Simulation summary

1. tetragonal VO (vanadium(II) oxide) [P4/nmm], (001) slab, 8.9 Å film: PBEsol+U computed band gap 0.00 eV
2. trigonal VTe2 (vanadium(IV) telluride) [P-3m1]: MS-B86bl DOS near EF (about ±0.4 eV) 0.656 states/eV per atom, spin polarization ratio near the Fermi energy 66.90 %, maximum local spin moment 1.549 μ_B
3. triclinic La3Ga3Al [P-1], neutral Al vacancy, 28-atom cell, from the pure elements: r²SCAN+D4+SOC (remark: doubtful: it includes the strain energy of another functional's geometry) formation energy 1.60 eV
4. Ni4ZnO5 [Immm]: HSE (remark: not the ground state) computed band gap 3.25 eV
5. trigonal Zr3Pt2AuAl3 [P31m], neutral Au vacancy, 54-atom cell, from the pure elements: GGA-PBEsol formation energy 2.68 eV
6. trigonal In5AlAs6 [P3m1], neutral In vacancy (site 4 of 5), 36-atom cell, from the pure elements: r²SCAN formation energy 3.78 eV
7. tetragonal Ta3Nb4CN6 [I4mm], Sb replacing Nb (site 3 of 4), 25% Sb: HSE DOS near EF (about ±0.4 eV) 0.353 states/eV per atom
8. TaVPt6 [P4/mmm]: r²SCAN (remark: doubtful) DOS near EF (about ±0.4 eV) 0.521 states/eV per atom, spin polarization ratio near the Fermi energy 61.08 %
9. B-niobia [C2/c], Al replacing Nb, 1 in 8: r²SCAN substitution energy E_sub 4.49 eV
10. trigonal KInW2O8 (potassium indium double tungstate) [P-3m1], neutral O self-interstitial, 36-atom cell, from the pure elements: r²SCAN formation energy 1.02 eV
11. monoclinic WMo2ReSe8 [Pm], free-standing 2D crystal, 3 layers: HSE06+D3(BJ) E_vac − EF 3.87 eV
12. Cd3HgSeS3 [Amm2]: HSE computed band gap 1.28 eV